r2SCAN predicts that Mg16TiAl12 intermetallic [I-43m, #217] (without spin polarization) has a B_0 of 57 GPa.

r2SCAN gives NiRuF6 (nickel ruthenium fluoride) [R-3, #148] a B_0 of 43 GPa.